BaSiO3 [P2_1/c] by r2SCAN -> distance to the next valence band 0.00 eV
ordered Zr2.5Ti0.5Zn2 [P4/mmm] by r2SCAN -> volume 18.9 Å³ per atom
AuPt5Fe4 [P4/mmm] by r2SCAN -> nearest neighbours (Fe–Pt) 2.64 Å, nearest neighbours (Au–Au) 2.75 Å
TiTlSbO6 [P312] by r2SCAN -> electrons per atom (filled shells, Sb 5s) 0.7, band centre from the valence band top (filled shells, Sb 5s) -7.34 eV, electrons per atom (filled shells, Sb 5p) 1.0, band centre from the valence band top (filled shells, Sb 5p) -4.19 eV, electrons per atom (filled shells, O 2p) 5.0, band centre from the valence band top (filled shells, O 2p) -2.08 eV